DFT results

| Crystal | Symmetry | System | Method | Remark | Result | measured |
|---|---|---|---|---|---|---|
| Ba2WO3F4 | Cc, #9 | Cl_F defect (site 3 of 4), 1 out of 16 | HSE06 hybrid DFT | - | a 11.55 angstrom; b 9.539 angstrom; cell length c 7.249 angstrom; average distance from the dopant site to its 8 nearest neighbors 3.093 angstrom; ΔV_atom/V_atom 2.658 % | - |
| Ca5Mg | P-62m, #189 | - | DFT (PBEsol) | - | electronic density of states near the Fermi level (within about 0.4 eV) 1.202 states/eV per atom | - |
| MgAl2Se4 | - | In substituting for Al in a sheet, 1 in 8 | DFT-LDA | doubtful: it includes the strain energy of another functional's geometry | substitutional energy 0.88 eV | - |
| SiGe | Imm2, #44 | neutral V_Ge defect (next to 3 Ge and 1 Si), Ge-rich limit, 32-atom supercell | r2SCAN meta-GGA | - | defect formation enthalpy ΔH_f 3.03 eV | - |
| CrRh3 | Pm-3m, #221 | - | WC | - | electronic density of states near the Fermi level (within about 0.4 eV) 1.052 states/eV per atom; spin polarization near the Fermi level 33.22 %; maximum atom-resolved spin moment 1.783 μ_B | - |
| NiGe | P6/mmm, #191 | (10-10)-oriented surface, 5.7 Å thick film | DFT-LDA | - | work function Φ 4.98 eV | - |
| LaAl4 | I4/mmm, #139 | - | r2SCAN meta-GGA | - | a 4.352 angstrom; cell length c 11.20 angstrom | a = 4.43 Å (BaAl4 type) |
| TaRuGe | P-6m2, #187 | (11-20)-oriented surface, 4.3 Å thick film | DFT (PBEsol) | doubtful | electronic density of states near the Fermi level (within about 0.2 eV) 1.065 states/eV per atom | - |
| MgHfO3 | R-3, #148 | (10-11)-oriented surface, 13.1 Å thick film | DFT-LDA | doubtful: it includes the strain energy of another functional's geometry | surface energy γ 1.72 J m⁻² | - |
| CdZn2Se3 | Cc, #9 | (010)-oriented surface, 18.4 Å thick film | DFT (PBEsol) | - | calculated E_g (direct) 1.280 eV | - |
| Y4Ni6TlInGe8 | I-42m | - | HSE12 | - | calculated band gap E_g 0.00 eV | - |
| Y2Co2Ga | C2/m, #12 | Pb_Ga defect, 1 out of 6 | BEEF-vdW | - | electronic density of states near the Fermi level (within about 0.4 eV) 0.940 states/eV per atom; spin polarization near the Fermi level -20.00 %; maximum atom-resolved spin moment 0.799 μ_B | - |